Simulation summary

An O atom (bonded to 2 Hf at 2.04 to 2.21 Å and 1 Zr at 2.06 Å; 5.1 Å from the defect's centre; 2.8 Å into the amorphous Hf0.5Zr0.5O2 from the interface) at an O vacancy (charge -2; 5.6 Å into the amorphous Hf0.5Zr0.5O2 from the interface) in a stack of amorphous Hf0.5Zr0.5O2 on amorphous SiO2 was studied in HSE06 ΔSCF (remark: atoms' shifts narrowly missed their lab check; one small model of the interface; includes a wider rearrangement of the stack), where its O 1s binding energy shift relative to the average inside the defect-free amorphous Hf₀.₅Zr₀.₅O₂ equals -0.44 eV.

Within HSE06, a Si atom (bonded to 2 O at 1.59 to 1.67 Å and 1 C at 1.87 Å; 1.5 Å from the defect's centre; 0.6 Å into the amorphous SiO2 from the interface) at an O vacancy (charge +1; spin moment 1 μB; 0.6 Å into the amorphous SiO2 from the interface) in a stack of SiO₂/4H-SiC(112̄0) stack (remark: one small model of the interface) is found to have an IAO-derived net atomic charge q(Si) in the ground state of 1.35 e.

Within LC-ωPBE-D3(BJ)/SMD//B3LYP-D4, the aqueous oxidation of the Al-N bond of AlCl2(H2O)-NH2 (a cluster model of AlN) by H2O2 (3 further explicit waters, etchant at 1 mol/L, multistep oxidation) (remark: this method missed its lab check; includes the metal's uptake of water; the metal may hold too few waters) is found to have a ΔG(separated reactants → reactant complex) at 25 °C of 1.2 kJ mol⁻¹, a relative Gibbs energy of TS1 (Al-O bond forming and H transfer, 25 °C, separated reactants taken as zero) of 52.4 kJ mol⁻¹, a G_rel of the intermediate after coordination of a new non-water ligand to the metal and before bond cleavage (25 °C, reference: separated reactants) of 5.6 kJ mol⁻¹, a ΔG(TS2) vs. separated reactants, N–O bond forming, Al–N and O–O bonds breaking, 2 H transfers, T = 25 °C of 187.4 kJ mol⁻¹ and a G(product complex) − G(separated reactants) at 25 °C of -100.4 kJ mol⁻¹.

An In atom (bonded to 5 O at 2.07 to 2.46 Å and 1 S at 2.68 Å; bonded to the added S; 0.9 Å into the amorphous HfO2 from the interface) at an O vacancy with added S (charge +6; 2.2 Å into the amorphous HfO2 from the interface) in a stack of amorphous HfO₂ film on amorphous In₂O₃ was studied in HSE06 ΔSCF (remark: atoms' shifts narrowly missed their lab check; one small model of the interface; includes a wider rearrangement of the stack; includes this model's interface dipole), where its In 3d binding energy shift relative to the average inside the defect-free amorphous In₂O₃ equals 1.02 eV.

The H-Ga pair (Hᵢ–Ga_Sn) in rutile tin dioxide (charge +1, spin 1/2, about C1 symmetry, nucleus: Sn with 6 O at 2.06 to 2.07 Å, 4.77 Å from the atom with the most spin) was studied in r²SCAN on HSE06 geometries (remark: the isotropic part lacks core polarization), where its isotropic ¹¹⁹Sn hyperfine coupling constant A_iso equals 27.3 MHz and its anisotropic part (A∥ − a)/2 of the ¹¹⁹Sn hyperfine interaction equals -0.50 MHz.

gaseous BMe2(dmae) (name: (2-dimethylaminoethoxy)dimethylborane) was studied in ωB97M-V//ωB97X-D3(BJ) (remark: not checked against measurements), where its first vertical ionization energy equals 8.56 eV and its first adiabatic ionization energy (cation fragmented but still loosely held together) equals 7.66 eV.

Zn on Cu's site next to Zn on Cu's site in Cu2O (Pn-3m) (charge 0, atom: Zn with 2 O at 1.96 Å and 1 Zn at 2.34 Å, part of the defect) was studied in HSE06 ΔSCF on r²SCAN geometries (remark: such values missed their lab check, which had only other elements), where its Zn 2p XPS chemical shift vs. Zn on the Cu site (q = +1) equals -1.89 eV.

disilicon dinitride oxide (Cmc2₁) (sinoite structure, axes c < b < a, in tension along [001], other stresses relaxed) was studied in RPBE, where its σ_true (tension, ε = 15%) equals 38.6 GPa, its σ_true (tension, ε = 17.5%) equals 41.3 GPa, its σ_true (tension, ε = 20%) equals 41.8 GPa, its σ_true (tension, ε = 21.2%) equals 41.2 GPa and its σ_true (tension, ε = 22.5%) equals 39.9 GPa.

Within r²SCAN, Mg on Hf's site next to a vacancy of O in HfZrO4 (Pc) (on the O site with 2 Hf + 2 Zr neighbours at a mean 2.19 Å, net spin 1 μB at charge -1 and 0 μB at charge -2, in a metastable form at charge -1) is found to have a mass-weighted displacement ΔQ between charge states -1 and -2 of 2.31 amu^½ Å and a largest atom displacement on changing charge state, -1/-2 of 0.11 Å.

Within CCSD(T)//ωB97X-D3(BJ), the gas-phase ligand-exchange reaction RhCl₃ + Ga(CH₃)₃ → Rh(CH₃)Cl₂ + Ga(CH₃)₂Cl (remark: not checked against measurements; a ground state's spin is unsure; a large T1 diagnostic) is found to have a ΔrH(298 K) of -142.2 kJ mol⁻¹.

Within RPBE on r²SCAN geometries, the recoil ejection of AlF2 from the surface of reconstructed a-Al₂O₃ surface with OH, further modified with 5.4 HF per nm² (kick along the outward normal to the group AlF2 as a whole, which has 2 Al-O and 1 Al-F bonds to the surface and whose Al lies 1.29 Å below the highest atom, 1.11 nm² cell at 0 K) (remark: not checked against measurements; a learned potential made the glass) is found to have an unrelaxed binding energy of AlF₂ (cost of removal as a neutral unit, all atoms fixed) of 7.87 eV.

A Mn substitutional on Al (Mn_Al) in vanadium aluminum carbide (P6₃/mmc) was studied in PBEsol on r²SCAN geometries, where its local magnetic moment on Mn equals 2.83 Bohr magnetons.